Calculated properties

With DD-RSH-CAM with spin-orbit coupling, we obtain for Cs3Bi (space group Fm-3m, #225) a calculated DD-RSH-CAM minimum direct gap minus fundamental gap of 0.45 eV.

Calculations on FeCrBr4 (space group P21212) with a test of r2SCAN+U+rVV10's magnetic order (no splitting calculated) yield a HSE06-calculated average altermagnetic (AM) splitting of opposite-spin bands of 0.000 eV.

With DFT-PBE, we obtain for CuAl3O6 (space group R3) a net magnetization of 0.0 Bohr magnetons per atom.

Calculations on VReCl6 (space group R3, #146) with r2SCAN+rVV10 yield a largest site-resolved magnetic moment of 2.23 μ_B, a magnetization of 0.00 T and an energy advantage of parallel spin alignment over the best alternative arrangement of -123 meV per magnetic atom.

Calculations on Tl2CdGeS4 (space group I-42m, #121) with r2SCAN+rVV10 yield a net magnetization of 0.0 Bohr magnetons per atom.

With DFT-r2SCAN, we obtain for PrMn2As3O12 (space group P3, #143) a calculated density of 5.49 g/cm^3 and a signed distance to the hull of all other phases (positive above) of 31 meV per atom.

Calculations on BeSbF5 (space group Pnma) with r2SCAN+rVV10 yield a formation energy of -2.9 eV atom⁻¹.

With DFT-r2SCAN, we obtain for Eu2NBr (space group P63/mmc, #194) a net magnetization of 3.5 Bohr magnetons per atom.

With PBE force theorem, we obtain for Fe6NiRh (space group I4/mmm, #139) (transition: Curie) a force-theorem Weiss temperature of 1743 K, a magnon bandwidth W (force theorem) of 612 meV and a magnon stiffness calculated with the force theorem of 403 meV Å².

Calculations on Si3H3OBr7·H2O (space group P1, #1) (without spin polarization) with r2SCAN+D4 yield a volume of 24 Å3/atom.

Calculations on MnFeF4 (space group C2/m, #12) with r2SCAN+U yield a volume of 13 Å3/atom.

With r2SCAN+U, we obtain for LiMnFe2O4 (space group P1, #1) a calculated density of 5.05 g/cm^3.

With DFT-r2SCAN, we obtain for ThMn2Zn2 (space group I4/mmm) a largest site-resolved magnetic moment of 3.92 μ_B, a magnetization of 0.00 T, an absolute value of the spin polarization at EF of 0.0 % and an energy advantage of parallel spin alignment over the best alternative arrangement of -108 meV per magnetic atom.

Calculations on KMgMoF6 (space group Pmma, #51) with DFT-r2SCAN yield a volume of 15 Å3/atom.

Calculations on Bi2AcO4Cl (space group P4/mmm, #123) with DFT-HSE06 yield a calculated smallest valence-to-conduction band separation at the same k-point of 2.61 eV.

With r2SCAN+U+rVV10, we obtain for YMn3O6 (space group C2/m, #12) a calculated smallest valence-to-conduction band separation at the same k-point of 2.03 eV.

Calculations on cristobalite-type BPO4 (space group I-4, #82) with DD-RSH-CAM yield a calculated VBM–CBM gap of 12.4 eV.

With DFT-r2SCAN, we obtain for GdReO4Cl2 (space group C2/m, #12) a calculated density of 4.20 g/cm^3, a signed distance to the hull of all other phases (positive above) of 21 meV per atom and a cohesive energy of 5.41 eV atom⁻¹.

Calculations on CsCl-type HfOs with DFT-PBE yield a net magnetization of 0.0 Bohr magnetons per atom.

Calculations on SrMoO4 (space group P4/nbm, #125) with DFT-r2SCAN yield a net magnetization of 0.0 Bohr magnetons per atom.

With DFT-r2SCAN, we obtain for LuHfNbO6 (space group P21, #4) a formation energy of -3.5 eV atom⁻¹.

Calculations on NiBO3 (space group Cmcm, #63) with r2SCAN+U yield a spin polarisation of the current along its most favourable direction of 0.0 %, a max. AM spin splitting of 0.00 eV, an average altermagnetic spin splitting of 0.000 eV and an altermagnetic (AM) stabilisation energy ΔE = min(E_non-AM) − min(EAM) of -308.3 meV per magnetic atom.

With r2SCAN+U, we obtain for Ni(VO)2(PO4)2 (space group P21/c, #14) a calculated smallest valence-to-conduction band separation at the same k-point of 1.72 eV.

With DFT-r2SCAN, we obtain for RbAgPO4 (space group Pccm, #49) a largest site-resolved magnetic moment of 0.38 μ_B, a magnetization of 0.00 T and an energy advantage of parallel spin alignment over the best alternative arrangement of -58.5 meV per magnetic atom.

With r2SCAN+rVV10, we obtain for ZnSiTe3 (space group C2/m, #12) a net magnetization of 0.0 Bohr magnetons per atom.

With r2SCAN+U, we obtain for SrCaMn2O6 (space group Pmn21, #31) a volume of 11 Å3/atom.

Calculations on Ba3Fe2IrO9 (space group R3m) with DFT-r2SCAN yield a largest site-resolved magnetic moment of 3.65 μ_B, a magnetization of 0.17 T, an absolute value of the spin polarization at EF of 100 % and an energy advantage of parallel spin alignment over the best alternative arrangement of -37 meV per magnetic atom.

With DFT-HSE06, we obtain for BAsO4 (space group C2221, #20) a calculated smallest valence-to-conduction band separation at the same k-point of 6.34 eV.

With DFT-r2SCAN, we obtain for ScPt2Ga (space group Cmcm, #63) a formation energy of -1.1 eV atom⁻¹.

Calculations on InI2 (space group P-3m1, #164) with r2SCAN+rVV10 yield a calculated density of 5.48 g/cm^3, a signed distance to the hull of all other phases (positive above) of 100 meV per atom, a cohesive energy of 2.33 eV atom⁻¹ and a N(EF) of 0.70 per eV per atom. In the lab, InI2 (Pnna) shows a density of 4.71 g/cm³ (298 K).

With r2SCAN+D4, we obtain for LiPt2O3(OH)3 (space group Cm) a net magnetization of 0.0 Bohr magnetons per atom.

With DFT-r2SCAN, we obtain for shandite-type Ni3In2S2 a formation energy of -0.5 eV atom⁻¹.